{"formula": "monoclinic Dy2Ir2Sn(010) surface", "sg": "C2/c", "xc": "r²SCAN", "specific surface energy [J m-2]": 1.26}
{"formula": "rhombohedral TbBr", "sg": "R-3m", "xc": "r2SCAN+rVV10", "mean atomic volume [Å^3/atom]": 30.3}
{"formula": "LiAu7", "sg": "Fm-3m", "xc": "r²SCAN", "mean atomic volume [Å^3/atom]": 17.1}
{"formula": "rhombohedral TiTaC2(10-14) surface", "sg": "R-3m", "xc": "r²SCAN", "specific surface energy [J m-2]": 1.70}
{"formula": "BaCuSeF", "sg": "P4/nmm", "xc": "r²SCAN", "bulk modulus [GPa]": 59}
{"formula": "cubic Ca6ZrS8", "sg": "Fm-3m", "xc": "HSE06", "calculated electronic band gap [eV]": 3.07}
{"formula": "Cd4SiS6", "sg": "Cc", "xc": "HSE06", "calculated smallest direct gap [eV]": 2.55, "calculated band gap in the presence of spin-orbit coupling [eV]": 2.55, "measured": "band gap = 2.75 eV (monoclinic)"}
{"formula": "hexagonal YRu3Si2(30-31) surface", "sg": "P6/mmm", "xc": "PBEsol", "workfunction [eV]": 4.36}
{"formula": "tetragonal Sr5Tl3", "sg": "I4/mcm", "xc": "r²SCAN", "ΔE_f [eV/atom]": -0.42}
{"formula": "Fe2GeSi", "sg": "P4/mmm", "case": "(001) surface, no spin", "xc": "PBEsol", "specific surface energy [J m-2]": 1.64}
{"formula": "tetragonal Ti2NbGe2", "sg": "P4/mbm", "case": "point defect S_i", "xc": "r²SCAN", "binding energy of an extra sulfur atom to the host lattice [eV]": 0.87, "ΔV on adding one S atom [Å3]": 15.5, "S-induced change in net cell magnetic moment (one atom added) [Bohr magnetons]": 0.00}
{"formula": "stannite-type CuZn2GaSe4", "xc": "r2SCAN+rVV10", "mean atomic volume [Å^3/atom]": 22.0}
{"formula": "triclinic Gd4Zr3O12", "sg": "P-1", "xc": "r²SCAN", "ΔE_f [eV/atom]": -3.77}
{"formula": "rhombohedral BaCaO2", "sg": "R-3m", "xc": "r²SCAN", "calculated electronic band gap [eV]": 2.93}
{"formula": "Ca2PdGe3", "sg": "P6/mmm", "case": "(0001) surface", "xc": "r²SCAN", "specific surface energy [J m-2]": 1.06}
{"formula": "cubic La3Ag3Bi4", "sg": "I-43d", "xc": "G0W0 with spin-orbit coupling", "calculated electronic band gap [eV]": 0.53}